DFT results

h-boron nitride, C(B)-Mg(B), at the measured lattice, charge -1, spin 1/2, about C1 symmetry, nucleus: B with 3 N at 1.40 to 1.49 Å, 2.46 Å from the atom with the most spin / r2SCAN on HSE06 geometries (remark: this charge is never the stable one) / CQ(¹¹B): 2.94 MHz / Voronoi spin population of the atom: 0.113 electrons